Calculated properties

At the r2SCAN level, RaBa2AsAt3 (Pmmm) shows a volume per atom of 49.4 Å3/atom.